F-decorated O vacancy near the Al2O3 interface on the As-terminated GaAs(001) surface, depth 1.8 Å into a-Al2O3 above interface 1, the upper GaAs(001) face with As termination by HSE06 (remark: one site in one model; not checked against measurements) → F binding energy, E_F at the top of the GaAs valence band, reference interstitial F 5.4 Å into amorphous Al2O3, positive when bound 1.72 eV